With DFT-PBEsol, we obtain for Lu_Y in Mg3La4Y [P4/mmm] (1 of 4 replaced) a substitution energy of 0.07 eV. With PBEsol+D3, we obtain for a (001)-oriented film of LiCaAs (thickness: approx. 8 Å) an ionization potential of 2.70 eV. With HISS, we obtain for Ca4PbTe5 [I4/mmm] a calculated smallest direct gap of 1.869 eV. With DFT-HSE06, we obtain for the (11-20) surface of RbNiInCl6 [P312] (12.7 Å film) a calculated band gap of 3.90 eV.